Calculated properties

compound, symmetry, case, theory, remark, result
gaseous SnF3(OH), -, name: trifluoro(hydroxo)tin, binary-encounter-Bethe (BEB) theory on G0W0 levels//ωB97X-D3(BJ), not checked against measurements, electron-impact total ionization cross section (TICS) at 200 eV 7.41 Å²; electron-impact total ionization cross section (TICS) at 500 eV 4.81 Å²; electron-impact total ionization cross section (TICS) at 1000 eV 3.03 Å²
hafnon (HfSiO₄), -, "B_Si-P_Si, charge +1, spin 1/2, about Cs symmetry, nucleus: Hf with 8 O at 2.07 to 2.34 Å, 3.91 Å from the atom with the most spin", HSE06 hybrid DFT, -, spin-up minus spin-down electron count in the atom's Voronoi cell 0.000 electrons
β-Si₃N₄ (0001) slab with 6.0 surface OH and 6.0 surface NH per square nanometer, -, "etch step (*N)2(*NH)SiF + HF(g) + NH3(g) → (*N)2SiF2···*NH2 + NH3(g) (HF adding across the Si-N back bond (to *NH), with NH3 as the proton's relay), 1.50 nm² slab cell", RPBE//r2SCAN+rVV10, "not checked against measurements; the surface is metastable, as it has a lower form", "reaction energy from the separated reactants to the separated products 0.81 eV; energy of the adsorbed products relative to the separated reactants, before desorption 0.26 eV; E_des(product) 0.55 eV"
shorted metal-ferroelectric-metal structure of Pca2_1 HfO₂(001) with Ti-terminated TiN(111) as top and bottom electrodes, -, "8 cation planes thick, rock-salt TiN strained to fit the film, abrupt single-domain model, polarization counted from cubic fluorite, with 1/2 O removed and 1/2 F added for each outermost cation at its top interface, polarized away from the top interface", PBEsol on r2SCAN+rVV10 geometries, not checked against measurements, out-of-plane electric field in the film (negative when opposite to the polarization) -0.2 MV/cm
uncovered amorphous Al₂O₃ surface, -, "recoil ejection of O from the surface, single trajectory, topmost O bonded to 2 Al atoms of the slab and given 11.21 eV of kinetic energy along the outward normal, 1.11 nm² supercell, T = 0 K", r2SCAN molecular dynamics, a learned potential made the glass, normal kinetic energy of the O atom at 4.73 fs 9.80 eV; normal kinetic energy of the O atom at 10.04 fs 6.80 eV; normal kinetic energy of the O atom at 15.4 fs 4.38 eV; normal kinetic energy of the O atom at 23.35 fs 2.90 eV; normal kinetic energy of the O atom at 32.5 fs 2.09 eV; normal kinetic energy of the O atom at 44.69 fs 1.42 eV
hexagonal Ga1 N1, P6₃mc, "N knock-on, wurtzite phase, primary knock-on atom with 4 Ga nearest neighbors, 192-atom simulation cell, T = 0 K, initial velocity along [0.11 0.08 -0.19 -1], 10° from the vector to a nearest neighbor, aimed 0.3 Å wide of the Ga atom 1.9 Å ahead", r2SCAN molecular dynamics, not checked against measurements; from the kinematics of one head-on collision with a free atom, E_min of H ions to transfer Ed (any surviving defect) 124 eV; E_min of He ions to transfer Ed (any surviving defect) 45.0 eV; E_min of B ions to transfer Ed (any surviving defect) 31.6 eV; E_min of F ions to transfer Ed (any surviving defect) 31.8 eV; E_min of Ar ions to transfer Ed (any surviving defect) 40.5 eV; E_min of As ions to transfer Ed (any surviving defect) 58.6 eV
an intermediate of the gas-phase ligand exchange Sc(Me-amd)Cp2 + SiH2Cl2 → ScCp2Cl + SiH2ClN(C(CH3)(NCH3))(CH3), -, "singlet, with both the old and the new bonds; Me-amd: N,N'-dimethylacetamidinate", ωB97X-D3(BJ), -, Si–N distance (bond formed in the reaction) 1.91 angstrom; Si-N MBO (bond formed on reaction) 0.70
gaseous As2H4, -, name: diarsane, G0W0@ωB97X-D3(BJ)//ωB97X-D3(BJ), not checked against measurements, "ionisation energy of occupied level 7, counted from the highest, degenerate levels grouped 21.1 eV"
third intermediate in the aqueous cleavage of the Si-N bond of Si(NH2)(OH)2-NH2 (a cluster model of silicon nitride) by two HF, -, "3 further explicit waters, etchant at 1 mol/L, its parts already together, associative path; at this point: adduct", B3LYP-D4/C-PCM, -, internuclear distance of the scissile Si–N bond to the leaving group 1.952 angstrom
reaction Ir(EtCp)(cod)* → Ir(EtCp)* + cod* on Ir(111) precovered with 5.6 CO per nm², -, "1.61 nm² cell, cod: 1,5-cyclooctadiene", harmonic transition-state theory on optB88-vdW//rev-vdW-DF2, "the same calculation in rev-vdW-DF2 missed its lab check on clean surfaces' barriers; the barrier may be too high, as the path starts above the reactants' lowest state; DFT didn't follow the whole path; may be too fast, as any rise to the separated fragments isn't counted", "base-10 logarithm of the forward reaction rate constant in s⁻¹ at 200 °C -10.3; base-10 logarithm of the forward reaction rate constant in s⁻¹ at 300 °C -6.3; base-10 logarithm of the forward reaction rate constant in s⁻¹ at 400 °C -3.4; log10 of the reactive sticking coefficient at 300 °C, neglecting site blocking by the layer -10.5"
amorphous SiO₂ with an OH coverage of 4.1 nm⁻², -, "etch step (*O)3SiF + HF(g) + NH3(g) → (*O)2SiF2 + *OH + NH3(g) (HF breaking the Si-O back bond, with NH3 as the proton's relay), site with one Si atom initially bonded to one F (1.59 Å) and three O (1.60, 1.63, 1.63 Å), 1.45 nm² surface cell", RPBE//r2SCAN+rVV10, "not checked against measurements; one patch of a glass that a learned potential made; one site of one small amorphous model; the reference surface relaxed to a lower form; the surface is metastable, as it has a lower form", "reaction energy from the separated reactants to the separated products -0.51 eV; reaction energy from the separated reactants to the separated products, at the best site found -1.30 eV; energy of the adsorbed products relative to the separated reactants, before desorption -0.91 eV"
gaseous RhO(CH2CHCH2)(CO)2, -, -, ωB97X-D3(BJ), "a species has a lower, rearranged form", dipole moment μ 5.25 D